Calculated properties

Sr2TiNbO6 in P4/mmm, (001) plane strained biaxially by -3%, remaining dimensions unchanged by DFT (PBE) => density of states within about 0.2 eV of the Fermi level 0.185 states/eV per atom, energy relative to the unstrained cell 34.83 meV/atom, mean in-plane stress, positive in tension -15.27 GPa